Computed values

Formula, Space group, System, Functional, Remark, Net moment [μB/atom]
tetragonal BaMnFeP2, "I-4m2, no. 119", -, rev-vdW-DF2, doubtful, 0.21
rhombohedral RuAlCl6, "R-3m, no. 166", +2% strain applied along the [0001] axis, r²SCAN+rVV10, not the ground state, 0.00